DFT results

BeCO3 (P3_121, No. 152) was studied in HSE, where its average volume per atom equals 8.7 A^3/atom.
Within r²SCAN+rVV10, Cu2SeS4 (P2_1, No. 4) is found to have a ΔEf of -0.07 eV per atom.
Within r²SCAN+rVV10, KFe2S2 (I4/mmm, No. 139) is found to have a theoretical density of 3.78 g/cc, an E_compound − E_competing phases of 19 meV atom⁻¹ and an E_coh per atom of 4.21 eV per atom.
Within r²SCAN+D4, LiCuSbO4 (P2/c, No. 13) is found to have a theoretical density of 5.44 g/cc.
BaPb(CN2)2 (R-3m, No. 166) was studied in r²SCAN, where its ΔEf equals -0.41 eV per atom.
Within r²SCAN, IrPt2B2 (P6_3/mmc, No. 194) is found to have a ΔEf of -0.21 eV per atom.
Within r²SCAN, GdIrPb (P-62m, No. 189) is found to have a theoretical density of 13.79 g/cc, an E_compound − E_competing phases of 29 meV atom⁻¹, an E_coh per atom of 5.29 eV per atom and a N(EF) of 0.60 per eV per atom.
MgI2 (Fd-3m) was studied in HSE, where its calculated lowest direct bandgap equals 4.22 eV.
Within r²SCAN+U, LuCrF6 (Fm-3m, No. 225) is found to have a current spin polarization along the optimal direction of 0.0 %, a maximum altermagnetic splitting ΔE_max of 0.00 eV and a mean altermagnetic band splitting of 0.000 eV.
Li8SnSi (R-3m) was studied in r²SCAN, where its ΔEf equals -0.29 eV per atom.
Within r²SCAN, TlCa2SbTe4 (Cmmm) is found to have a theoretical density of 5.71 g/cc, an E_compound − E_competing phases of 12 meV atom⁻¹ and an E_coh per atom of 3.31 eV per atom.
Within r²SCAN, LiMn6Bi6 (P-62m) is found to have a ΔEf of -0.07 eV per atom.
Within r²SCAN+U, Na3UO4 (Cmmm, No. 65) is found to have an average volume per atom of 13.6 A^3/atom.
Within r²SCAN, NaLaCo4P4 (P4/mmm) is found to have a theoretical density of 5.91 g/cc, an E_compound − E_competing phases of 8 meV atom⁻¹, an E_coh per atom of 4.51 eV per atom and a N(EF) of 0.52 per eV per atom.
KAs2Te (Pnma, No. 62) (nonmagnetic calculation) was studied in r²SCAN+rVV10, where its average volume per atom equals 32.3 A^3/atom.
Within GGA-PBE, Nb5VSn2 (P-4m2, No. 115) (nonmagnetic calculation) is found to have an average volume per atom of 18.3 A^3/atom.